First-principles data

Si(100)-(2×1), with one H on each dimer atom, etch step I(g) → I (on its neighbour Si), with the surface's Si-Si (the named bond) parted, and Si-H formed (the first reaction of I• near the Si-Si dimer bond of (*Si)2(*SiH)SiI), 1.18 nm² cell / r2SCAN+rVV10 (remark: this method missed its lab check on barriers; a barrierless path may exist; another bond may react more easily; semilocal DFT tends to lower or remove radicals' barriers; the etchant has already bound at the start; the saddle may be that of another motion) / activation barrier from the start of the path: 0.03 eV / effective barrier, defined as the largest rise from any state to a later state: 0.03 eV
chlorine-passivated Si0.5Ge0.5(100)-2×1 surface with a single Cl bonded to every dimer atom, etch step (*Si)GeCl3 + *Ge-Cl → *Si + *Ge + GeCl4(g) (GeCl4 leaving, with a neighbour's Cl; once the site has reacted with 2 Cl2), at the Ge that starts bonded to Cl at 2.18, Cl at 2.18, Cl at 2.19, Cl at 2.78 and Si at 2.53 Å, whose 2.53 Å bond breaks, 1.22 nm² cell / r2SCAN+rVV10 (remark: this method missed its lab check on barriers; a higher saddle may lie on the way; includes the strain of a crowded layer; one random arrangement of the alloy; the saddle covers only a later part of the step) / ΔE‡ relative to the initial state of the path: 0.23 eV / effective activation energy Ea,eff (largest rise from any state to any subsequent state, desorption included): 0.26 eV